Q: What does r2SCAN+rVV10 give for C6H8F12N4Ta2 (P2_1/c, No. 14)?
A: The E_f is -1.6 eV/atom.

Q: What does r2SCAN give for HoRhSi (Pnma, No. 62)?
A: The mean imaginary part of the interband dielectric function from 800 to 2500 nm is 28.

Task: estimate the r2SCAN+rVV10 result for C8H6ClNO4 (P-1, No. 2).
Answer: Bader volume averaged over C sites 9.0 Å^3, Bader volume averaged over H sites 5.9 Å^3, Bader volume averaged over O sites 15.8 Å^3, Bader volume averaged over N sites 6.9 Å^3 and Bader volume averaged over Cl sites 28.7 Å^3

Q: What does r2SCAN give for Co2Rh (C2/m, No. 12)?
A: The single-crystal elastic constant C46 is -6.4 GPa.